| compound | space group | case | theory | remark | mean electron effective mass [m_e] | expt. |
|---|---|---|---|---|---|---|
| SrPbTi$_{2}$O$_{6}$ | P4/mmm | using the SrPbSn$_{2}$O$_{6}$ cell parameters | GGA-PBE | doubtful | 0.72 | - |
| KScSn$_{2}$O$_{6}$ | Amm2 | using the KScTi$_{2}$O$_{6}$ cell parameters | r²SCAN | - | 0.31 | - |
| Al$_{2}$B$_{3}$N$_{4}$P | Imm2 | [001], [100] shear strain component = +1.12% | revTPSS | - | 0.50 | - |
| zinc-blende AlAs | - | (110) biaxial strain, ε = -0.8% | GGA-PBE | doubtful: the result may have an error that comes from the set-up or the analysis | 0.33 | unstrained AlAs (zinc blende, F-43m): electron mass = 0.71 m_e (density-of-states) |
| Ca2TiSnO6 | P4/mmm | - | PBEsol+U | doubtful | 0.71 | - |
| InGaAlN$_{3}$ | P3m1 | - | r²SCAN | - | 0.16 | - |
| Li$_{2}$BiNbO$_{6}$ | Amm2 | +3% strain along [010], no Poisson relaxation | GGA-PBE | doubtful | 0.66 | - |
| CuBiSbCl | P3m1 | - | PBE+D3(BJ) | - | 0.31 | - |
| W$_{2}$Mo$_{2}$SSe$_{7}$ | Pm | under biaxial strain of +4.5% in the (001) plane, other dimensions fixed | GFN1-xTB (tight binding) | doubtful: it relaxed to a cell whose proportions differ from the given one's by over 8% | 0.90 | - |
| InS | - | ultrathin sheet, +1.5% in-plane uniaxial strain perpendicular to the shortest lattice vector | GGA-PBE | - | 0.24 | - |
| In$_{3}$Ga$_{3}$S$_{2}$Se$_{4}$ | Cm | -3% strain along [100], no Poisson relaxation | r²SCAN+D3(BJ) | - | 0.15 | - |
| SrYbMg$_{4}$Bi$_{4}$ | C2/m | - | GGA-PBEsol | - | 0.03 | - |
| Sn2CN4 | Aea2 | - | GGA-PBE | - | 0.61 | - |
| B$_{2}$NP | R3m | - | GGA-PBE | - | 0.41 | - |
| ordered Hf$_{0.25}$Zr$_{0.75}$S$_{2}$ | P$\bar{4}$m2 | - | revPBE | - | 0.22 | - |
| YScGa$_{4}$N$_{6}$ | Cm | (100) biaxial strain, ε = +1.6% | r²SCAN | - | 0.42 | - |
| Hf$_{3}$ZrS$_{6}$Se$_{2}$ | Pm | (001) biaxial strain, ε = +4.5% | DFT-LDA | - | 0.55 | - |
| Mg3SnO4 | Cm | on the lattice of Mg3ZnO4 | DFT-LDA | - | 1.31 | - |
| Ca$_{2}$ZrSnO$_{6}$ | Amm2 | - | BLYP | - | 0.56 | - |
| ordered AlP$_{0.8}$As$_{0.2}$ | Imm2 | - | GGA-PBE | doubtful | 0.33 | - |
| In$_{2}$Ga$_{2}$SSe$_{3}$ | P3m1 | under biaxial strain of +2.4% in the (0001) plane, other dimensions fixed | PBE+D3(BJ) | - | 0.11 | - |
| alpha-WO$_{3}$ | P4/nmm | [001], [110] shear strain component = +4.5% | GLLB-SC | doubtful | 0.37 | unstrained WO3 (P21/c): electron mass = 0.9 m_e (298 K, approximate value) |
| SnSi$_{5}$C$_{6}$ | Pm | under biaxial strain of +1.5% in the (001) plane, other dimensions fixed | GGA-PBEsol | - | 0.30 | - |
| Tl2ClBr | R-3m | - | GGA-PBE | doubtful | 0.31 | - |